First-principles data

According to transition-state theory on rev-vdW-DF2//r²SCAN+rVV10, the etch step (*C)3CH + CH3(g) → (*C)3C• + CH4(g) (CH3• taking H) on H-saturated diamond(111) with every topmost C atom capped by one H (cell area 0.88 nm²) (remark: r2SCAN+rVV10 missed its lab check on barriers; semilocal DFT tends to lower or remove radicals' barriers) has a base-10 logarithm of the reaction rate in s⁻¹ per unoccupied site, starting from the gaseous reactant at 1 Torr and 25 °C of 2.6, a base-10 logarithm of the reaction rate in s⁻¹ per unoccupied site, starting from the gaseous reactant at 1 Torr and 250 °C of 3.1, a base-10 logarithm of the reaction rate in s⁻¹ per unoccupied site, starting from the gaseous reactant at 1 Torr and 600 °C of 3.6 and a decadic logarithm of the barrier-crossing rate constant in s⁻¹ from the adsorbed state at 25 °C of 9.3.
At the DFT-r2SCAN level, an In atom (bonded to 6 O; 3.62 Å from the defect) at an O vacancy holding one H (charge -1; as H on metal; the missing O was bonded to 2 Ga and 1 Zn; nearest metals Ga at 1.6 Å, Zn at 1.7 Å, Ga at 1.9 Å, Ga at 2.9 Å and Zn at 3.4 Å) in non-crystalline In–Ga–Zn oxide with [In]:[Ga]:[Zn] = 1:3:2 (remark: not checked against measurements; a learned potential made the glass; it may ionize in a larger cell; metals trap two of the electrons, and in HSE06 such forms are almost never as stable as charge +1; without the cell's charged background, about 0.2 eV higher per unit of positive charge; with the core hole its sign may differ) shows a ΔEB(In 1s, initial state) with respect to the pristine-film In average of -0.02 eV and a defect-induced initial-state shift in the In 1s binding energy of the same atom of 0.05 eV.
According to optB88-vdW//rev-vdW-DF2, the reaction Al(C2H5)3* → Al(C2H5)2* + C2H5* on Al/Sc-terminated Al3Sc(111) precovered with 2.5 Me-amd per nm² (2.03 nm² cell, Me-amd: N,N'-dimethylacetamidinate) (remark: the same calculation in rev-vdW-DF2 missed its lab check on clean surfaces' barriers; the layer rearranges into a higher form than its reference, and a lower one may exist; the clean surface's cell may differ in width) has a transition-state energy relative to that on the clean surface, both referenced to the gas phase of 1.09 eV.
At the BEEF-vdW on rev-vdW-DF2 geometries level, an ordered monolayer of the phosphonic acid C10H6F17O3P (R-PO(OH)2 → RPO3H* + ½ H2, R = 1H,1H,2H,2H-perfluorodecyl) on bare Al(111) (3.63 molecules per nm², 1 per cell) (remark: not checked against measurements; a thicker slab binds a little more weakly) shows an average reaction energy per adsorbate (uncoated surface and gas as reference, negative = favourable) of -2.90 eV.
According to r²SCAN+rVV10, the reaction La-O + H2O → La-OH + H-O of one molecule with one La-O bond in amorphous La2Hf2O7 (lowest found in a search over such bonds) (remark: barely checked against measurements; a learned potential made the glass; probably about 0.2 eV too low, to judge by coupled cluster on molecules; the search is unsure in glasses with a metal; the attacked bond doesn't fully break; the energy may include a settling of the glass) has a transition-state energy relative to the gas-phase molecule and pristine glass of -0.97 eV.
At the DFT-HSE06 level, bismuth incorporated on the lanthanum sublattice in hexagonal La2O3 (charge +1, spin 1/2, about C3v symmetry, nucleus: La with 7 O at 2.37 to 2.77 Å, 4.67 Å from the atom with the most spin, mean of 3 alike) (remark: this charge is never the stable one; the isotropic part lacks core polarization) shows an isotropic hyperfine constant a_iso of ¹³⁹La of 11.0 MHz and a b(¹³⁹La) (A∥ = a_iso + 2b) of 0.46 MHz.
At the r²SCAN+rVV10 level, zinc blende ZnO co-doped with 16.7% Na and 16.7% B on the cation sites (fully relaxed, single Zn32Na8B8O48 SQS) shows a mean Bader charge on Zn atoms of 1.28 e, a mean Bader charge on B atoms of 2.41 e, a mean Bader charge on Na atoms of 0.86 e and a mean Bader charge on O atoms of -1.40 e.
At the HISS level, a threefold-coordinated Ge with two Si and one Ge neighbours and an unpaired dangling bond, near SiO2 on relaxed Si0.5Ge0.5(001) (0.9 Å into the Si0.5Ge0.5 from interface 1, total charge 0, reaction: Ge• + HCl → Ge-Cl + H) (remark: one path at one site in one model; the released atom ends up bonded, not free; an end point may not be fully relaxed; the path dips below its end; the products have a lower arrangement; not checked against measurements) shows an energy of the final state with respect to the neutral dangling bond plus free HCl of 0.66 eV.
At the transition-state theory on PBEsol with r²SCAN+rVV10's prefactor level, a single Ni adatom on Cu(100) under 1.5% of biaxial compression (remark: not checked against measurements; the prefactor is assumed, and may be tenfold off) shows a Γex per path for adatom exchange with a surface atom at 25 °C of 0.00014 s⁻¹, a Γex per path for adatom exchange with a surface atom at 100 °C of 0.28 s⁻¹, a Γex per path for adatom exchange with a surface atom at 250 °C of 1600 s⁻¹ and a Γex per path for adatom exchange with a surface atom at 400 °C of 190000 s⁻¹.
According to DFT-PBEsol, magnesium and germanium co-doped GaN, rocksalt phase, at 16.7% and 16.7% of the cation sites, respectively (fully relaxed, single Ga32Mg8Ge8N48 SQS) (remark: the same calculation in r2SCAN+rVV10 missed its lab check) has an energy relative to the wurtzite-type (B4) structure of 615.4 meV per formula unit.
According to HSE06 on r²SCAN geometries, H-substituted cubic SrTiO3 (Pm-3m) ([H] = 1.0×10²¹ cm⁻³, 2.08% of O sites) (periodic charge-neutral doping, pristine r2SCAN lattice constants, SOC not included) (remark: not checked against measurements) has an impurity scattering potential for electrons (rms matrix element times cell volume) at q = 0.80 Å⁻¹ and 0.09 eV from the conduction band edge of 2 eV Å³.
At the DFT-r2SCAN level, an O atom (bonded to 4 In; 3.85 Å from the defect) at an O vacancy holding one H (charge +1; as H on metal; the missing O was bonded to 4 In; nearest metals In at 2.3 Å, In at 2.4 Å, In at 2.5 Å, In at 2.5 Å and In at 3.0 Å) in a-In2O3 (remark: not checked against measurements; a learned potential made the glass; without the cell's charged background, about 0.2 eV higher per unit of positive charge; with the core hole its sign may differ) shows a ΔEB(O 1s, initial state) with respect to the pristine-film O average of 0.34 eV and a defect-induced initial-state shift in the O 1s binding energy of the same atom of 0.08 eV.
According to DD-RSH-CAM, rhodium incorporated on the magnesium sublattice in ordered Mg0.5Zn0.5O (space group Pmc2_1) (ordered alloy) has a nearest-neighbour Rh–O distance, charge state +3 of 1.78 Å, a distance of the Rh atom from the lattice site, charge +3 of 0.33 Å, a nearest-neighbour Rh–O distance, charge state +2 of 1.87 Å, a distance of the Rh atom from the lattice site, charge +2 of 0.32 Å, a nearest-neighbour Rh–O distance, charge state +1 of 1.99 Å and a distance of the Rh atom from the lattice site, charge +1 of 0.06 Å.
According to rev-vdW-DF2, an ordered monolayer of the carboxylic acid C5H10O2 (R-COOH → RCOO* + ½ H2, R = butyl) on clean Rh(111) (4.6 molecules/nm², 2 per cell) (remark: this kind of calculation missed its lab check) has a SAM thickness (uncoated surface's top atom to molecules' top atom, H atoms excluded) of 6.6 Å.
According to DFT-r2SCAN, an In atom (bonded to 6 O; 3.32 Å from the defect) at interstitial H (charge -1; as H on metal; nearest metals Zn at 1.7 Å, In at 1.9 Å, In at 2.7 Å, In at 3.1 Å and In at 3.2 Å) in amorphous ternary oxide containing indium and zinc in a mole ratio of 2 to 1 (remark: not checked against measurements; a learned potential made the glass; usually not the lowest form at this charge; without the cell's charged background, about 0.2 eV higher per unit of positive charge; with the core hole its sign may differ) has a ΔEB(In 1s, initial state) with respect to the pristine-film In average of -0.01 eV and a defect-induced initial-state shift in the In 1s binding energy of the same atom of -0.19 eV.
According to r²SCAN+rVV10, an isolated slab with 5 metal-atom layers built from bulk P42/nmc Hf0.5Zr0.5O2 in the (101) orientation (hkl in the 3.6 × 3.6 × 5.2 Å setting, alternating-plane Hf/Zr ordering, each face carrying 1 × (3 O → 2 N) in a 45 Å² surface cell) (remark: not checked against measurements; it may have no barrier to the lower form; only metastable) has a ΔE above the lowest-energy configuration found for the same film of 22 meV per cation.
At the r²SCAN+rVV10 level, PH3 on Si(111) terminated by one OH group per surface Si atom (associative (non-dissociative) adsorption at 0.87 nm⁻²) (remark: an idealized termination) shows a nearest nonbonded approach of adsorbate P to surface H of 2.34 Å and a largest change in P–H bond distance upon adsorption of -0.011 Å.
At the LAK on r²SCAN geometries level, an O atom (bonded to 2 Ga and 1 Zn; 2.63 Å from the defect) at an O vacancy (charge 0; the missing O was bonded to 2 Ga and 1 Zn; nearest metals Ga at 1.5 Å, Ga at 1.6 Å, Zn at 2.4 Å, Ga at 3.3 Å and Zn at 3.5 Å) in non-crystalline In–Ga–Zn oxide with [In]:[Ga]:[Zn] = 1:3:6 (remark: such values missed their lab check; a learned potential made the glass) shows an oxygen-17 quadrupolar coupling C_Q of 4.98 MHz.
According to HSE06 on r²SCAN geometries, a Zn atom (neighbours O at 1.98, 2.04, 2.05 and 2.07 Å; nearest metal Ga at 2.86 Å; 2.27 Å from the defect) at an O vacancy (charge +2; the missing O was bonded to 1 In, 1 Ga and 2 Zn; nearest metals Zn at 2.1 Å, Zn at 2.3 Å, In at 2.4 Å, Ga at 2.4 Å and Zn at 3.3 Å) in non-crystalline In–Ga–Zn oxide with [In]:[Ga]:[Zn] = 2:1:3 (remark: such values missed their lab check; a learned potential made the glass) has a ⁶⁷Zn quadrupole coupling constant (C_Q) of 47.2 MHz and an electric field gradient asymmetry parameter of 0.17.
According to r²SCAN ΔSCF, an O atom (neighbours Ga at 1.83 Å (which has 4 O), Zn at 1.89 Å (4 O), Zn at 1.90 Å (4 O)) in amorphous ternary oxide containing gallium and zinc in a mole ratio of 1 to 1 (melt-quench model no. 3, without defects) (remark: not checked against measurements; a learned potential made the glass) has a ΔBE(O 1s) relative to the O mean in the defect-free film of -0.24 eV.
According to r²SCAN+rVV10, a Pca2_1 ZrO2 (101) slab in vacuum (8 cation layers) (c as the polar axis, biaxial strain of -1.5%, OH⁻/H⁺ adsorbed on the positive/negative polar surfaces, 1 each per 36 Å²) (remark: not checked against measurements; the bare film is only metastable) has an adsorption energy ΔE_ads of H2O on the bare slab, normalized per pair of surface charges added (negative if stabilizing) of -3.719 eV.
According to DFT-HSE06, Mn on Ga's site next to interstitial H in wurtzite GaN (space group P63mc) (charge 0, spin 5/2, about C3v symmetry, nucleus: N with 4 Ga at 1.99 to 2.00 Å and 1 Mn at 2.46 Å, 2.46 Å from the atom with the most spin) has a ¹⁴N isotropic hyperfine coupling constant of 5.07 MHz, an axial part b of the ¹⁴N hyperfine interaction (A∥ = a_iso + 2b) of 0.48 MHz, a quadrupolar coupling constant CQ for nitrogen-14 of 0.33 MHz, an asymmetry parameter η of 0.00, a net spin within the atom's Voronoi cell of 0.065 electrons and a s contribution to the site's PAW-sphere spin magnetisation of 0.009 electrons.
According to rev-vdW-DF2, CH3CH(CH3)OH adsorbed on CH2CHCH2-precovered Ir(111) with 2.9 CH2CHCH2 per nm² (supercell area of 1.03 nm²) (remark: this method missed its lab check on clean surfaces; the layer rearranges into a higher form than its reference, and a lower one may exist) has an E_ads (negative if bound) of -0.59 eV and a ΔE_ads relative to the clean surface (positive = weaker adsorption) of 0.27 eV.
According to HSE06-D3(BJ)//r²SCAN+rVV10, the etch reaction NiCl2(s) + 2 Hacnac(g) → Ni(acnac)2(g) + 2 HCl(g) (acnac = 4-iminopent-2-en-2-olate) of NiCl2(s) (space group R-3m) (remark: only r2SCAN+rVV10 has a lab check's verdict) has an overall reaction energy per atom removed of 1.94 eV.
According to RPBE on r²SCAN geometries, vacancy-mediated migration of indium in ZrN (space group Fm-3m) (N sublattice, paired with V_N, rich limits at the elemental references or the onset of spontaneous vacancy formation, other compounds not considered) (remark: the same calculation in r2SCAN missed its lab check; diffusion in real samples may be far faster) has an activation energy of diffusion with equilibrium vacancies, Zr-rich of 2.71 eV and an activation energy of diffusion with equilibrium vacancies, N-rich of 4.68 eV.
According to ωB97M-V/SMD//B3LYP-D4 with 12 explicit outer waters, the [Rh(NH3)(OH)(H2O)4]2+ cation in aqueous media (singlet with an octahedral ligand arrangement) has a Σq_IAO(outer H2O) of 0.51 e.
At the ωB97M-V/SMD//B3LYP-D4 level, the wet-etch step in which aqueous HF2⁻ breaks the In-N bond of the InN cluster model In(NH2)2(NH3)-NHIn(NH2)2(NH3) (extra explicit waters: 3, etchant: 1 M, path: new group binds to the metal first) (remark: this method missed its lab check; the metal has fewer neighbors than in many solids, so may react far more easily than its film; the metal may hold too few waters; ωB97M-V's barriers on metals are below measured ones; forms with a further bridge, which can be much lower, were left out) shows a ΔG‡ component at 25 °C from the electronic energy in vacuum of 75.7 kJ/mol, a solvation contribution to the Gibbs free energy of activation (implicit solvent, 25 °C) of -20.9 kJ/mol, a ZPE contribution to ΔG‡ at 25 °C of -1.9 kJ/mol, a thermal contribution to the activation enthalpy (excluding zero-point energy) at 25 °C of -0.8 kJ/mol and an entropic component of the activation free energy (−TΔS, 25 °C) of 0.4 kJ/mol.
At the LAK ΔSCF on r²SCAN geometries level, an O atom (neighbours Zn at 1.89 Å (which has 3 O), Zn at 1.95 Å (4 O), Zn at 2.10 Å (5 O), In at 2.19 Å (5 O)) in amorphous ternary oxide containing indium and zinc in a mole ratio of 1 to 5 (melt-quench model no. 6, without defects) (remark: not checked against measurements; a learned potential made the glass) shows a ΔBE(O 1s) relative to the O mean in the defect-free film of 0.12 eV.
According to harmonic transition-state theory on rev-vdW-DF2, the reaction Cu(cyclo[CCH2CH2CHCHCH2CH2CH])* → Cu* + cyclo[CCH2CH2CHCHCH2CH2CH]* on Al/Cu-terminated θ-CuAl2(101) (remark: this method missed its lab check on barriers; the saddle has no imaginary mode on a rigid slab; the saddle is mainly another motion than the bond's breaking) has a log10 of the rate constant of the forward reaction in s⁻¹ at 200 °C of 9.3, a log10 of the rate constant of the forward reaction in s⁻¹ at 300 °C of 9.7, a log10 of the rate constant of the forward reaction in s⁻¹ at 400 °C of 10.1 and a log10 of the backward rate constant in site⁻¹ s⁻¹ at 300 °C and unit coverages of 8.5.
According to rev-vdW-DF2, the reaction Ru(C6H6)(chd)* → Ru(cyclo[CH2CHCHCHCHCH])(C6H6)* + H* on Ru(0001) precovered with 7.5 CO per nm² (1.59 nm² cell, chd: 1,3-cyclohexadiene) (remark: this method missed its lab check on clean surfaces' barriers) has a forward barrier Ea,fwd, referenced to the adsorbed reactant of 1.01 eV and a transition-state energy relative to that on the clean surface, both referenced to the gas phase of -0.51 eV.
At the PBE0-D3(BJ)/SMD//B3LYP-D4 level, HF2⁻ attack on the Si-O bond of Si(C(CH3)3)(OH)2-OSiH3 in water (cluster model of a low-k dielectric or a silane monolayer) (associative attack at 1 molar etchant, with 3 more water molecules included explicitly) (remark: this method missed its lab check) shows a Δ‡G at 25 °C (greatest increase from the reactants or any preceding local minimum) of 77.8 kJ/mol and a log10 of the Eyring rate constant per bond (s⁻¹) at 25 °C and 1 M etchant of -0.8.
According to DFT-HSE06, boron incorporated on the lanthanum sublattice in rhombohedral LaAlO3 (space group R-3c) has a minimum stable charge q_min of -2 e.